DFT results

At the r2SCAN level, Ga2YGe (space group No. 123) shows a main component Vzz of the EFG tensor at Ge of 14.6 ×10²¹ V/m², an asymmetry parameter of the electric field gradient at Ge of 0.00, a magnitude of the Ge quadrupole coupling constant of 69.0 MHz and a highest Ge NQR frequency of 11.5 MHz.
At the r2SCAN + spin-orbit coupling level, C4H12N6NiS2 (space group P21/c) shows a magnitude of the valence-band spin splitting of 0.00 meV, a VB spin-splitting coefficient α of 0.00 eV Å, a conduction-band spin splitting of 0.00 meV and a SOC-induced spin-splitting parameter α (conduction band) of 0.00 eV Å.
At the r2SCAN level, Rh2RuSc3Si3 (space group No. 38) (remark: metallic, and in good metals electrons carry most of the heat) shows a ratio of bulk modulus to shear modulus of 1.77, a longitudinal sound velocity vL of 6.81 km/s, a vt of 3.86 km/s, a mean acoustic wave velocity of 4.29 km/s, a characteristic Debye temperature Θ of 512 K and a minimum lattice thermal conductivity κ_min of 1.3 W/m·K.
At the r2SCAN level, RuCo3 (space group No. 194) shows a Drude plasma energy ħΩ_p of 4.47 eV, a √⟨v_F²⟩ of 2.90 ×10⁵ m/s, a figure of merit ρ0λ of 8.06 ×10⁻¹⁶ Ω m², a minimum plasma frequency of 4.40 eV, a plasma frequency along the direction where it is highest of 4.61 eV and a ρλ product along the best axis of 6.65 ×10⁻¹⁶ Ω m².